Computed values

Formula, Space group, System, Functional, Remark, Surface energy [J/m²]
Nd3CaTe4, "Cmmm, orthorhombic", (021) slab, r²SCAN, -, 0.36
NiCd2O4, "P4_122, tetragonal", "(110) slab, non-spin-polarized", r2SCAN+U, -, 1.08
ZnSb2, "Pna2_1, orthorhombic", (100) slab, r2SCAN+rVV10, -, 0.44
VYB4, "P6/mmm, hexagonal", (0001) slab, r²SCAN, -, 2.66
NaYCd2Te2Se2, P-3m1, (01-12) surface, r2SCAN+rVV10, -, 0.45
NiCo2B, "Pnma, orthorhombic", (101) slab, r²SCAN, -, 2.53
CaSrNaGeN3, "C2/m, monoclinic", (011) slab, r²SCAN, -, 0.93
Si13As9, P2/m, (001) surface, r²SCAN, -, 0.32
Zn2Au, "P-62m, hexagonal", (30-32) slab, r²SCAN, -, 0.84
GaCuGeSiAs2P2, "P1, triclinic", (1-10) slab, r²SCAN, may be polar, 0.88
Cu6AsSe, "P4mm, tetragonal", (001) slab, r2SCAN+D4, -, 0.30
In2Sc6O, "Fm-3m, cubic", (100) slab, r²SCAN, -, 1.26
Al2Tc2HfSc3, "Pn-3m, cubic", (321) slab, r²SCAN, -, 2.01
BiAl3Ga2Sb3As, "P1, triclinic", (10-3) slab, r²SCAN, -, 0.60
Sr5Ge2N6, "C2/m, monoclinic", (20-1) slab, r²SCAN, -, 0.80
Te3Se3, "R-3, rhombohedral", (10-11) slab, r2SCAN+rVV10, -, 0.24